r2SCAN+rVV10 run on amorphous SiO2 with 4.1 OH per nm², reaction O-[C5H13O2Si]* + Hf(NEtMe)4 → O-Hf(NEtMe)3* + [C5H13O2Si]NEtMe (Hf(NEtMe)4 = tetrakis(ethylmethylamido)hafnium) at a full inhibitor layer of trimethoxy(propyl)silane (bound by Si(nPr)(OMe)3 + H* → SiC5H13O2* + CH4O; 2.8 per nm²), less one molecule per cell,, 1.45 nm² cell (remark: one patch of a glass that a learned potential made; the slab has a lower form) finished: reacting Si-N distance at the transition state = 1.82 Å, reacting Hf-O distance at the transition state = 2.52 Å, reacting Si-O distance at the transition state = 2.30 Å, reacting Hf-N distance at the transition state = 2.36 Å